Calculated properties

crystal, symmetry, method, cell parameter a [angstrom], calculated density [g/cm3], mean nearest-neighbour (NN) spacing [angstrom]
Zr4Co7Ge6, Im-3m, DFT-PBE, 7.881, 8.230, 2.521